Calculated properties

Calculations on tetragonal Al2 Cu1 Ni1 (space group P4/mmm, #123) with GGA-PBEsol yield a bulk modulus B_0 of 153 GPa. Calculations on monoclinic ordered Ge0.125Si0.875 (space group Pm, #6) with GFN1-xTB (tight binding) yield a bulk modulus B_0 of 82 GPa.